Computed values

According to r2SCAN, Ba2 Cs1 I1 O6 in R-3, no. 148 has a calculated band gap of 3.40 eV.